Crystal; Symmetry; System; Method; Result
Ti2Co3Ag2; #160; -; SevenNet-l3i5 (machine-learned potential); formation energy from the elements 0.12 eV atom⁻¹
Ti2NiF9; #164; -; CHGNet 0.3.0 (machine-learned potential); softest optical mode frequency at q = 0 (negative if unstable) 53.88 cm-1
D03 Fe3Ge; -; NSP calculation; r²SCAN; "density of states N(E) averaged over approximately EF ± 0.2 eV 1.611 states/eV per atom; mean carrier speed at the Fermi energy 0.859 10⁵ m/s; energy difference E − E(FM start) 776.5 meV per Fe atom"
ordered Mg4PdAg2Sn0.5Si0.5; #12; under 9 GPa; r²SCAN; "maximum first-shell bond length around silicon 2.810 Å; (V − V0)/V0 -9.394 %"